Calculated properties

When electrons in Rb<sub>3</sub>PtH<sub>5</sub> [P4/mbm] is calculated with r2SCAN + SOC, the thermopower at 300 K for a doping level of 1e+18 cm⁻³ is -628 uV/K, the thermopower at 300 K for a doping level of 1e+19 cm⁻³ is -430 uV/K, the thermopower at 300 K for a doping level of 1e+20 cm⁻³ is -237 uV/K and the thermopower at 300 K for a doping level of 1e+21 cm⁻³ is -72 uV/K.
When electrons in In2SeS [P3m1] is calculated with r2SCAN + SOC (remark: The undoped crystal's own electrons and holes change the coefficient by 10 μV/K or more up to 10¹⁸ per cm³ at 900 K, and the second set's often at heavier doping and lower temperature too. Those values hang on the gap, and on giving electrons and holes the same relaxation time. r2SCAN usually makes a gap too narrow. HSE06 gives these bands a gap of 1.04 eV), the thermopower at 300 K for a doping level of 1e+18 cm⁻³ is -298 uV/K, the thermopower at 300 K for a doping level of 1e+19 cm⁻³ is -124 uV/K and the thermopower at 300 K for a doping level of 1e+20 cm⁻³ is -68 uV/K.